Calculated properties

formula, case, theory, remark, "diffusion activation energy of the defect (charge state +1, 100–400 °C) [eV]", "log10 D0 (cm²/s), q = +1, 100–400 °C"
a-In-Hf-O (In:Hf = 5:1) containing an H_i defect, 155-atom model no. 3, HSE06 (relaxed in HSE06) + transition-state theory with r2SCAN prefactors, "a learned potential made the glass; the activation energy is too high, to judge by measurements on In-Ga-Zn oxides", 1.15, -1.3
interstitial H in a non-crystalline In-Ga-Mg mixed oxide (In:Ga:Mg = 1:1:1 by moles of metal), 154-atom model no. 3, DD-PBE0 + transition-state theory with r2SCAN prefactors, "a learned potential made the glass; the activation energy is too high, to judge by measurements on In-Ga-Zn oxides", 1.49, -1.0